{"compound": "surface reaction SiBr2N(CH3)2_ads → N(CH3)2_ads + SiBr2_ads on TaSi2(10-12), Si termination", "method": "rev-vdW-DF2", "N–Si distance in the transition state, breaking bond [Å]": 2.76, "modulus of the imaginary harmonic frequency of the transition structure on a rigid slab [cm^-1]": 135, "total net Bader charge of the adsorbed species in the TS geometry [e]": -0.94, "zero-point energy correction to the forward activation energy [eV]": -0.05}